Co5Mn3 [Cmmm, #65] by r2SCAN => relative change in magnetic moment per unit volumetric strain, (dM/M)/(dV/V) 0.39, bulk modulus of elasticity 191 GPa
RhAlSr2O6 [Fm-3m, #225] by r2SCAN => relative change in magnetic moment per unit volumetric strain, (dM/M)/(dV/V) 0.37, bulk modulus of elasticity 181 GPa
CrSi [P213] by r2SCAN => relative change in magnetic moment per unit volumetric strain, (dM/M)/(dV/V) 2.42, bulk modulus of elasticity 158 GPa
IrCuAgF6 [P4_2nm, #102] by r2SCAN => relative change in magnetic moment per unit volumetric strain, (dM/M)/(dV/V) -0.05, bulk modulus of elasticity 81.8 GPa